DFT results

| Crystal | System | Functional | Remark | E(+1/0) − EV, with EV of GaN [eV] |
|---|---|---|---|---|
| Ga at the Si site near the SiO2-on-GaN polar-face interfaces | depth 2.0 Å in a-SiO2 from interface 2 with the N face (000-1) of GaN, site with 1 N and 3 O neighbours | HISS | one site in one model; involves a charge at which the stack's own anions bond to each other; the same calculation in HSE06 missed its lab check | 0.46 |
| an N dangling bond (backed by three Ga) near the interface of Si3N4 on the polar faces of GaN | 1.0 Å into the GaN from interface 2, the N face, (000-1), of GaN against Si3N4 | TASK | one site in one model; a metastable level in HSE06; the defect moves or rebonds away from this site; a nearby site is lower; a lower state of another sort isn't counted; involves a charge at which the stack's own anions bond to each other; the same calculation in HSE06 failed its lab check on Si and SiC | 1.07 |